Within rev-vdW-DF2, Al(CH3)3 adsorbed on Al/Ni-terminated NiAl(110) precovered with 3.2 PF3 per nm² (0.94 nm² cell) (remark: it may split as it lands) is found to have a Bader net charge Q_ads of -0.02 e, a Δφ on adsorption of -0.16 eV and a highest harmonic vibrational frequency of the adsorbate of 3048 cm⁻¹.